NiSi3P4 [I-42m] / DFT (r2SCAN) (remark: signs depend on the cell's orientation) / piezoelectric strain coefficient (d14) -6.6 pC/N / piezoelectric strain coefficient (d36) -7.3 pC/N
GaCdCuS3 [Cm] / DFT (r2SCAN) (remark: signs depend on the cell's orientation) / piezoelectric strain coefficient (d31) -0.3 pC/N / piezoelectric strain coefficient (d32) 0.3 pC/N / piezoelectric strain coefficient (d33) 0.1 pC/N / piezoelectric strain coefficient (d35) -3.9 pC/N
WCa2O5 [C2] / DFT (r2SCAN) (remark: signs depend on the cell's orientation) / piezoelectric strain coefficient (d14) -2.6 pC/N / piezoelectric strain coefficient (d16) 0.5 pC/N / piezoelectric strain coefficient (d21) -6.7 pC/N / piezoelectric strain coefficient (d22) 19.0 pC/N / piezoelectric strain coefficient (d23) -6.5 pC/N / piezoelectric strain coefficient (d25) -5.9 pC/N
TiIn2MgO6 [R3] / DFT (r2SCAN) (remark: signs depend on the cell's orientation) / piezoelectric strain coefficient (d11) -3.5 pC/N / piezoelectric strain coefficient (d14) 6.7 pC/N / piezoelectric strain coefficient (d15) -11.5 pC/N / piezoelectric strain coefficient (d22) -2.5 pC/N / piezoelectric strain coefficient (d31) -0.1 pC/N / piezoelectric strain coefficient (d33) -7.8 pC/N
FeVP4O14 [P1] / r2SCAN+U and HSE06 (remark: signs depend on the cell's orientation) / piezoelectric strain coefficient (d31) -1.4 pC/N / piezoelectric strain coefficient (d32) 0.0 pC/N / piezoelectric strain coefficient (d33) -0.5 pC/N / piezoelectric strain coefficient (d34) 1.7 pC/N / piezoelectric strain coefficient (d35) -0.5 pC/N / piezoelectric strain coefficient (d36) 3.3 pC/N
Cr4GaCoS8 [F-43m] / r2SCAN and PBEsol+U (remark: signs depend on the cell's orientation) / piezoelectric strain coefficient (d14) -4.0 pC/N
SrCo2V2O8 (strontium cobalt vanadate) [I4_1cd] / r2SCAN+U and HSE06 (remark: signs depend on the cell's orientation) / piezoelectric strain coefficient (d15) -6.7 pC/N / piezoelectric strain coefficient (d31) 0.0 pC/N / piezoelectric strain coefficient (d33) -4.3 pC/N
MgAg2SiSe4 [I-42m] / r2SCAN+rVV10 and r2SCAN (remark: signs depend on the cell's orientation) / piezoelectric strain coefficient (d14) -13.6 pC/N / piezoelectric strain coefficient (d36) -14.1 pC/N
CNGS (CNGS) / DFT (r2SCAN) (remark: signs depend on the cell's orientation) / piezoelectric strain coefficient (d11) -2.6 pC/N / piezoelectric strain coefficient (d14) 35.5 pC/N
BaGeB2Se6 [P1] / DFT (r2SCAN) (remark: signs depend on the cell's orientation) / piezoelectric strain coefficient (d11) 2.0 pC/N / piezoelectric strain coefficient (d12) -2.3 pC/N / piezoelectric strain coefficient (d13) 1.6 pC/N / piezoelectric strain coefficient (d14) -3.2 pC/N / piezoelectric strain coefficient (d15) 3.0 pC/N / piezoelectric strain coefficient (d16) 23.2 pC/N
CoCaTeO6 [C2] / r2SCAN+U and HSE06 (remark: signs depend on the cell's orientation) / piezoelectric strain coefficient (d14) -0.4 pC/N / piezoelectric strain coefficient (d16) -5.1 pC/N / piezoelectric strain coefficient (d21) -1.7 pC/N / piezoelectric strain coefficient (d22) 2.2 pC/N / piezoelectric strain coefficient (d23) 0.0 pC/N / piezoelectric strain coefficient (d25) 1.3 pC/N
Dy3CuSiSe7 [P63] / DFT (r2SCAN) (remark: signs depend on the cell's orientation) / piezoelectric strain coefficient (d14) -2.4 pC/N / piezoelectric strain coefficient (d15) -9.9 pC/N / piezoelectric strain coefficient (d31) -18.1 pC/N / piezoelectric strain coefficient (d33) 49.8 pC/N
BeZn3Se4 [I-42m] / DFT (r2SCAN) (remark: signs depend on the cell's orientation) / piezoelectric strain coefficient (d14) 0.7 pC/N / piezoelectric strain coefficient (d36) 0.9 pC/N
Nd3WO9B [P6_3] / DFT (r2SCAN) (remark: signs depend on the cell's orientation) / piezoelectric strain coefficient (d14) -3.0 pC/N / piezoelectric strain coefficient (d15) 8.6 pC/N / piezoelectric strain coefficient (d31) 0.9 pC/N / piezoelectric strain coefficient (d33) 2.2 pC/N
GaMnCuS3 [Cm] / r2SCAN and HSE06 (remark: signs depend on the cell's orientation) / piezoelectric strain coefficient (d11) 2.1 pC/N / piezoelectric strain coefficient (d12) -0.3 pC/N / piezoelectric strain coefficient (d13) -1.7 pC/N / piezoelectric strain coefficient (d15) 1.6 pC/N / piezoelectric strain coefficient (d24) 1.4 pC/N / piezoelectric strain coefficient (d26) -4.3 pC/N
Sb2O2(CO3) [Cm] / r2SCAN+rVV10 and r2SCAN (remark: signs depend on the cell's orientation) / piezoelectric strain coefficient (d11) -4.6 pC/N / piezoelectric strain coefficient (d12) 3.1 pC/N / piezoelectric strain coefficient (d13) -12.9 pC/N / piezoelectric strain coefficient (d15) 41.6 pC/N / piezoelectric strain coefficient (d24) 51.8 pC/N / piezoelectric strain coefficient (d26) 4.3 pC/N